Simulation summary

## CuPdIrTi (space group F-43m)
DFT-LDA results
N(E) within ~0.4 eV of EF: 0.396 states/eV per atom

## SnSTe (space group Imma), V_Te^{0} defect, 36-atom cell
DFT (r2SCAN) results
N(E) within ~0.4 eV of EF: 0.223 states/eV per atom

## Pd3SrP (space group C2/m), Au_Pd defect (12-fold site), 1 in 18
r2SCAN+SOC results
N(E) within ~0.4 eV of EF: 0.389 states/eV per atom

## GaY3O (space group Cmcm), Cd_Ga defect, 1 in 6
hybrid DFT (HSE06) results
N(E) within ~0.4 eV of EF: 0.502 states/eV per atom

## Cu5Ge (space group C2/m)
DFT (r2SCAN) results
N(E) within ~0.4 eV of EF: 0.290 states/eV per atom

## InAg3 (space group C2/m), V_Ag^{0} defect (site 3 of 3), 32-atom cell
DFT (r2SCAN) results
N(E) within ~0.4 eV of EF: 0.309 states/eV per atom

## Hf5Si3 (space group P-31m), La_Hf defect (15-fold site), 1 in 30
HSEsol results
N(E) within ~0.4 eV of EF: 0.368 states/eV per atom

## hexagonal ditantalum nitride (space group P-31m), Br_N defect (site 1 of 2), 1 in 9
optB88-vdW results
N(E) within ~0.4 eV of EF: 0.536 states/eV per atom